At the r2SCAN+rVV10 level, P-3m1 TiTe2(0001) on Pm-3m Sc3InN(100) shows an ideal work of separation (W_sep) of 1.45 J m-2, a shortest interfacial contact distance of 2.85 Å and a work function difference (TiTe2 minus Sc3InN) of 1.56 eV.

According to r2SCAN+rVV10 with HSE06 band edges, Fm-3m Cu(111) on R-3m Ba3V2O8(0001) (remark: this method failed a lab check: a barrier's change between two metals on one substrate) has a Φ_Bn of 3.41 eV and a Φ_Bp of 1.93 eV.

At the r2SCAN+rVV10 level, CuPd(110) on TiN(110) (rock salt structure) shows a separation work of 3.29 J m-2, a work of adhesion W_ad (at most 2γ_metal) of 3.29 J m-2, a wetting angle θ of 47 degrees and a film–substrate separation of 2.09 Å.

At the r2SCAN+rVV10 level, orthorhombic CaTi2O4 (001)/ferroelectric orthorhombic HfO2 (110) (remark: this method failed a lab check: work of separation) shows an ideal work of separation (W_sep) of 1.91 J m-2.

At the r2SCAN meta-GGA level, the CaAg–Si (001) interface shows a γ_int of -0.02 J m-2.

At the r2SCAN+rVV10 level, Fm-3m Ag(110) on Pnma LaRhO3(001) shows a shortest interfacial contact distance of 2.10 Å and a potential step due to the interface dipole of -0.29 eV.

According to r2SCAN+rVV10, the Pt3Sn (111)–Ti-terminated TiB2 (0001) interface has a separation work of 5.12 J m-2, a wetting angle θ of 0 degrees and a film–substrate separation of 2.30 Å.

At the r2SCAN+rVV10 with dielectric-dependent hybrid r2SCAN band edges level, a cubic CdSe (100)/cubic GaSb (100) junction, lattice match 2 (remark: this method missed its lab check) shows a CBO (CdSe − GaSb) of -0.17 eV.

According to dielectric-dependent PBE0, a Hf2Lu2O7 gate dielectric on GaN (remark: a learned potential made the glass) has a calculated insulator band gap of 6.029 eV.

At the r2SCAN+rVV10 level, I41/a NbO2(100) on F-43m BN(110) shows an ideal work of separation (W_sep) of 1.11 J m-2, a shortest interfacial contact distance of 1.44 Å and a potential step due to the interface dipole of -1.98 eV.

At the r2SCAN+rVV10 with HSE06 band edges level, a tetragonal CoGa3 (001)/orthorhombic RbO (001) Schottky contact (remark: this method failed a lab check: a barrier's change between two metals on one substrate) shows a Φ_Bn of 2.66 eV and a Φ_Bp of 0.83 eV.

According to r2SCAN meta-GGA, abrupt SiO2/Si(001) interface containing interstitial sodium (1.69×10¹⁴ per cm²) (remark: includes band bending; a lone dopant may differ; an idealized interface; this method failed its lab check) has an upward shift of the SiO2 band edges relative to silicon caused by the dopant of -2.24 eV.

At the r2SCAN+rVV10 level, P3121 GeO2(10-10) on Cmcm Ta3N5(110) shows an ideal work of separation (W_sep) of 2.18 J m-2, a shortest interfacial contact distance of 1.82 Å and a potential step due to the interface dipole of 0.82 eV.

According to r2SCAN+rVV10, rhombohedral FeBO3 (0001)/orthorhombic Sr2Si (010) has an ideal work of separation (W_sep) of 2.33 J m-2, a shortest interfacial contact distance of 1.73 Å and a potential step due to the interface dipole of 3.53 eV.

According to r2SCAN+rVV10 with HSE06 band edges, a hexagonal CdSe (11-20)/cubic BeS (110) junction has a VBO (CdSe − BeS) of 0.72 eV and a CBO (CdSe − BeS) of -1.90 eV.

At the r2SCAN+rVV10 level, orthorhombic LaRh (010)/tetragonal TaO2 (110) shows an ideal work of separation (W_sep) of 1.83 J m-2, a shortest interfacial contact distance of 2.40 Å and a work function difference (LaRh minus TaO2) of -0.85 eV.